the gas-phase abstraction ScCl3 + SiCl3 → ScCl2 + SiCl4 / r²SCAN-D4 on a saddle from the learned potential OrbMol-v2 (remark: not checked against measurements; DFT didn't confirm this saddle) / TS electronic energy relative to isolated reactants (doublet surface) -34.4 kJ mol⁻¹
RhCl₃ + HI → RhHCl₃I (gas phase, oxidative addition) / ωB97M-V on a saddle from the learned potential OrbMol-v2 (remark: not checked against measurements; DFT didn't confirm this saddle; a ground state's spin is unsure) / transition-state electronic energy relative to the separated reactants (triplet path) 25.0 kJ/mol
reaction of NbBr₅ with Si₂H₆ to form Nb(SiH₃)Br₄ and SiH₃Br in the gas phase / PBE0-D3(BJ) on a saddle from the learned potential OrbMol-v2 (remark: not checked against measurements; DFT didn't confirm this saddle) / relative electronic energy ΔE of the singlet TS (separated reactants as zero) 96.1 kJ mol⁻¹
the gas-phase ligand exchange Rh(hfac)(CO)2 + Al(CH3)3 → Rh(CH3)(CO)2 + Al(hfac)(CH3)2, hfac: hexafluoroacetylacetonate / ωB97M-V on a saddle from the learned potential OrbMol-v2 (remark: not checked against measurements; DFT didn't confirm this saddle) / saddle-point electronic energy relative to the reactant asymptote on the singlet PES (step 2 of 2) -77.3 kJ mol⁻¹
ligand-exchange pathway from RhCl(CO)₂ + Zn(C₂H₅)₂ to Rh(C₂H₅)(CO)₂ + Zn(C₂H₅)Cl in the gas phase / PBE0-D3(BJ) on a saddle from the learned potential OrbMol-v2 (remark: not checked against measurements; DFT didn't confirm this saddle) / saddle-point electronic energy relative to the reactant asymptote on the singlet PES (step 2 of 2) -160.0 kJ mol⁻¹
CuI + SiH₂Cl₂ → CuH(SiHCl₂)I (gas phase, oxidative addition) / ωB97M-V on a saddle from the learned potential OrbMol-v2 (remark: not checked against measurements; DFT didn't confirm this saddle) / transition-state electronic energy relative to the separated reactants (triplet path) 278.2 kJ/mol
gas-phase abstraction reaction of H atoms with MoOF₄ to give MoOF₃ and HF / ωB97M-V on a saddle from the learned potential OrbMol-v2 (remark: not checked against measurements; DFT didn't confirm this saddle) / TS electronic energy relative to isolated reactants (doublet surface) 78.9 kJ mol⁻¹
gas-phase reaction between MoO₂I₂ and SiF₂ yielding the insertion product MoO₂(SiF₂I)I / ωB97M-V on a saddle from the learned potential OrbMol-v2 (remark: not checked against measurements; DFT didn't confirm this saddle) / saddle-point electronic energy relative to the reactant asymptote on the singlet PES (step 1 of 2) -9.7 kJ mol⁻¹ / saddle-point electronic energy relative to the reactant asymptote on the singlet PES (step 2 of 2) -54.2 kJ mol⁻¹